Simulation summary

antipolar o-HfO2 (001) film (Pbca, freestanding, 6 cation layers thick), orientation given for a 10.0 × 5.2 × 5.0 Å bulk cell, each surface carrying 2 adsorbed HF per 52 Å²; LDA on r2SCAN+rVV10 geometries (remark: not checked against measurements); γ_surf (mean of both faces, relative to the crystal and free HF at 0 K) 0.40 J/m^2; energy above the monoclinic bulk (space group P21/c), with HF referenced to the free molecule at 0 K 138.3 meV per cation; bulk energy of the parent phase with respect to monoclinic P21/c bulk 28.9 meV per cation; binding energy per adsorbed HF relative to the pristine film (negative for favorable binding) -2.613 eV
antipolar o-Hf0.5Zr0.5O2 (211) film (Pbca, freestanding, 4 cation layers thick), pristine surface, alternating planes of hafnium and zirconium, indexed using lattice parameters 10.0, 5.2 and 5.1 Å; r2SCAN on r2SCAN+rVV10 geometries (remark: not checked against measurements); γ_surf (mean of both faces) 1.31 J/m^2; energy above the bulk monoclinic (P21/c) polymorph 500.8 meV per cation; bulk energy of the parent phase with respect to monoclinic P21/c bulk 40.9 meV per cation; absolute vacuum-level difference between the two surfaces 0.03 eV
T-phase (P42/nmc) ZrO2 (101) film with 5 layers of metal ions and vacuum on both sides, orientation given for a 3.6 × 3.6 × 5.2 Å bulk cell, each surface carrying 1 adsorbed NH3 per 45 Å²; r2SCAN on r2SCAN+rVV10 geometries (remark: not checked against measurements); γ_surf (mean of both faces, relative to the crystal and free NH3 at 0 K) 0.82 J/m^2; energy above the monoclinic bulk (space group P21/c), with NH3 referenced to the free molecule at 0 K 312.7 meV per cation; bulk energy of the parent phase with respect to monoclinic P21/c bulk 79.8 meV per cation; binding energy per adsorbed NH3 relative to the pristine film (negative for favorable binding) -1.187 eV